Calculations on Sb_Zn-doped MgZnO₂ (Pmc21) at 6.25% site fraction, 1.3×10²¹ Sb/cm³ (ordered alloy, neutral dopant supercell, cell not relaxed after doping (undoped r2SCAN lattice), m site, no spin-orbit) with HSE06 on r²SCAN geometries (remark: not checked against measurements; another form is close in energy, and other methods may prefer it) yield a mean energy of the lowest Sb p level in the conduction band (above the valence band edge) of 5.42 eV, a bottom of the lowest Sb p level in the conduction band (above the valence band edge) of 5.16 eV, a top of the lowest Sb p level in the conduction band (above the valence band edge) of 5.69 eV, a filling of the lowest Sb p level in the conduction band of 0.0 % and a share on Sb of the lowest Sb p level in the conduction band of 43 %.